With r2SCAN+SOC, we obtain for AgPdLu₂ in No. 123 a density of states within about 0.2 eV of the Fermi level of 0.620 states/eV per atom and a mean Fermi velocity of 6.041 10⁵ m/s.
With HSE, we obtain for Sc3RhZn2 in P4/mmm (on the lattice of Y3RhZn2) a theoretical band gap of 0.00 eV.
Calculations on Hg₆SSe₅ in No. 156 (on the lattice of Cd6SSe5) with r²SCAN yield a mean distance to the nearest neighbour of 2.627 Å and a mean distance from the Hg site to its 4 nearest neighbours of 2.639 Å.
Calculations on Pb₃SSe₂ in No. 164 with PET-OMAD-S (machine-learned potential) yield a volume of 27.5 Å³/atom.
With vdW-DF2, we obtain for ZnCdMnO₃ in No. 164 (on the lattice of MgCdZnO3) a magnetic moment of 0.82 μB/atom.
Calculations on Cd3Zn3S2Se4 in P3m1 with AM05 yield a volume of 24.4 Å³/atom.
Calculations on WZrK₂O₆ in No. 225 with HSE yield a theoretical smallest direct gap of 3.276 eV.
Calculations on V₂HfSnS₈ in No. 10 (on the lattice of SnHfNb2S8) with rVV10 yield a density of states within about 0.4 eV of the Fermi level of 0.567 states/eV per atom, a spin polarisation near the Fermi level of 67.10 % and a largest spin moment on one atom of 1.130 μB.
With GGA-PBEsol, we obtain for In₂AuPt in No. 164 (remark: without LO-TO splitting) a highest zone-center phonon of 177 cm-1.
Calculations on MnNb₂ in No. 140 with HSE yield a formation energy of 0.36 eV/atom.
With r²SCAN, we obtain for ordered Hf₀.₅Zr₀.₅N in No. 123 a resistivity from phonons at 300 K (in the basal plane) of 15.03 μΩ cm, a resistivity from phonons at 300 K (along c) of 14.80 μΩ cm, an electron-phonon coupling constant λ of 0.888 and an electrons' mean free path at 300 K of 4.578 nm.
Calculations on β-PbO in Pbcm (+0.5% biaxial strain in the (100) plane) with LDA yield a lowest optical phonon at the zone centre (negative if imaginary) of 56.65 cm⁻¹.